crystal; case; method; remark; segregation energy from a substitutional site in bulk Al3Sc (negative if bound) (most stable site) [eV]
Mo substituting for Sc at the Σ5 (310)[001] symmetric tilt grain boundary in L1_2-Al3Sc; Γ = 1/1.06 atoms/nm²; DFT-r2SCAN; not checked against measurements; -0.73